Computed values

tetragonal Li₂RbF₃ [I4/mmm, tetragonal], neutral missing lithium atom, 30-atom cell, from the pure elements | DFT (PBEsol) | formation energy: 6.25 eV
monoclinic ScK₂SbTe₄ [P2/m, monoclinic], neutral scandium on the antimony site, 32-atom cell, from the pure elements | r2SCAN meta-GGA | formation energy: -3.49 eV
Al5P3Sb2 [Imm2], neutral P vacancy (site 1 of 2), 50-atom cell, from the pure elements | HSE06 hybrid DFT (remark: doubtful: it includes the strain energy of another functional's geometry) | formation energy: 4.21 eV
Na10SrSn12 [I-43m], neutral Na-on-Sn antisite, 46-atom cell, from the pure elements | r2SCAN meta-GGA | formation energy: 1.06 eV
tetragonal V₂Sc₂Ge₂N [I4/mmm, tetragonal], neutral missing germanium atom, 35-atom cell, from the pure elements | HSE06 hybrid DFT (remark: doubtful: it includes the strain energy of another functional's geometry) | formation energy: 1.60 eV
monoclinic InAg₅F₈ [C2/m, monoclinic], neutral silver self-interstitial, 28-atom cell, from the pure elements | AM05 (remark: doubtful: the cells may differ in a second way, such as a distortion that only some of them made, so their differences needn't come from the stated change) | formation energy: 0.45 eV
trigonal K₂RbI₃ [P3̄m1, trigonal], neutral rubidium on the potassium site, 24-atom cell, from the pure elements | HSE06 hybrid DFT (remark: doubtful: it includes the strain energy of another functional's geometry) | formation energy: 0.00 eV
rhombohedral La₈As₄PSe₃ [R3̄m, rhombohedral], neutral missing arsenic atom (site 1 of 2), 32-atom cell, from the pure elements | SCAN+rVV10 (remark: doubtful: it includes the strain energy of another functional's geometry) | formation energy: 4.25 eV
tetragonal ordered IrGa₀.₇₅Al₀.₂₅ [P4/mmm, tetragonal], neutral aluminum on the gallium site (site 1 of 2), 32-atom cell, from the pure elements | r2SCAN meta-GGA | formation energy: -1.13 eV
tetragonal Au₉MnMg₂ [P4/mmm, tetragonal], neutral missing gold atom (site 2 of 4), 24-atom cell, from the pure elements | r²SCAN+rVV10 (remark: doubtful: it includes the strain energy of another functional's geometry) | formation energy: 0.81 eV
HfRh6SiP3 [P-6], neutral Rh vacancy (11-fold site), 33-atom cell, from the pure elements | r²SCAN+SOC (remark: doubtful: it includes the strain energy of another functional's geometry) | formation energy: 1.80 eV
rhombohedral Cu₃Ba₃Si₂ [R3̄m, rhombohedral], neutral barium on the copper site, 32-atom cell, from the pure elements | vdW-DF-cx (remark: doubtful: it includes the strain energy of another functional's geometry) | formation energy: 1.55 eV
Sr2LaFe3O9 [P-3m1], neutral Fe vacancy (site 2 of 2), 45-atom cell, from the pure elements | DFT (PBEsol) | formation energy: 3.53 eV
Mg8In [I4/mmm], neutral Mg vacancy (next to 1 In and 11 Mg), 27-atom cell, Mg-rich | BLYP (remark: doubtful: it includes the strain energy of another functional's geometry) | formation energy: 0.45 eV
tetragonal ZnCo₂Zr₃ [P4/mmm, tetragonal], neutral missing zinc atom, 24-atom cell, from the pure elements | DFT (PBEsol) | formation energy: 1.51 eV
ZrTi4S10 [P-3m1], neutral O interstitial, 45-atom cell, from the pure elements | rVV10 | formation energy: -1.11 eV
hexagonal In₂PdHf₆ [P6̄2m, hexagonal], neutral missing hafnium atom (13-fold site), 27-atom cell, from the pure elements | r2SCAN meta-GGA | formation energy: 2.32 eV
SnGe5 [P3m1], neutral Ge vacancy (site 3 of 10), 48-atom cell, Sn-rich | DFT (PBEsol) (remark: doubtful: a label or description may not fit the structure that was computed) | formation energy: 1.02 eV
rhombohedral SnSrK₂Br₆ [R3, rhombohedral], neutral missing bromine atom (site 1 of 2), 30-atom cell, from the pure elements | r2SCAN meta-GGA | formation energy: 3.45 eV
tetragonal ordered Mn₃Ge₀.₅Si₀.₅ [P4/mmm, tetragonal], neutral silicon on the manganese site (next to 8 Mn and 4 Si), 32-atom cell, from the pure elements | r2SCAN meta-GGA (remark: doubtful: the cells may be in different spin or electronic states, so their differences needn't come from the stated change) | formation energy: -1.16 eV
monoclinic Zr₂HfScN₄ [P2/m, monoclinic], neutral missing scandium atom, 32-atom cell, from the pure elements | r2SCAN meta-GGA | formation energy: 3.64 eV
trigonal Ga₂Mo₃VC₂ [P3m1, trigonal], neutral missing molybdenum atom (site 2 of 3), 32-atom cell, from the pure elements | HSE06 hybrid DFT (remark: doubtful: it includes the strain energy of another functional's geometry) | formation energy: 1.03 eV
monoclinic PtSr₂I [P2₁/m, monoclinic], neutral missing strontium atom (7-fold site), 32-atom cell, from the pure elements | DFT (PBEsol) | formation energy: 1.74 eV
monoclinic Sc₆AsP₂Sb₃ [C2/m, monoclinic], neutral missing antimony atom (site 1 of 2), 36-atom cell, from the pure elements | HSE06 hybrid DFT (remark: doubtful: it includes the strain energy of another functional's geometry) | formation energy: 2.71 eV
Hf2ZrNbN4 [Pmm2], neutral Nb-on-Hf antisite (site 2 of 2), 32-atom cell, from the pure elements | r²SCAN+SOC (remark: doubtful: it includes the strain energy of another functional's geometry) | formation energy: 1.38 eV
tetragonal Pt₈Sb [I4/mmm, tetragonal], neutral antimony on the platinum site (next to 11 Pt and 1 Sb), 27-atom cell, Sb-rich | HSE06 hybrid DFT (remark: doubtful: it includes the strain energy of another functional's geometry) | formation energy: -1.08 eV
rhombohedral SnLa₆O₁₂ [R3̄, rhombohedral], neutral oxygen self-interstitial, 38-atom cell, from the pure elements | DFT (PBEsol) | formation energy: 0.07 eV
CaRhAl11 [P-1], neutral Al vacancy (next to 8 Al and 2 Rh), 26-atom cell, from the pure elements | HSE06 hybrid DFT (remark: doubtful: it includes the strain energy of another functional's geometry) | formation energy: 0.30 eV
Ca5Mg [P-62m], neutral Mg interstitial, 36-atom cell, Ca-rich | r2SCAN meta-GGA | formation energy: 0.85 eV
tetragonal SnLaMg [P4/nmm, tetragonal], neutral magnesium on the tin site, 24-atom cell, from the pure elements | optB88-vdW (remark: doubtful: it includes the strain energy of another functional's geometry) | formation energy: 1.91 eV
SrAs2S4 [P1], neutral Cu interstitial, 35-atom cell, from the pure elements | vdW-DF-C09 (remark: doubtful: it includes the strain energy of another functional's geometry) | formation energy: 0.27 eV
rhombohedral In₄CuPd₂ [R3̄m, rhombohedral], neutral missing indium atom (6-fold site), 28-atom cell, from the pure elements | DFT-LDA (remark: doubtful: it includes the strain energy of another functional's geometry) | formation energy: 2.48 eV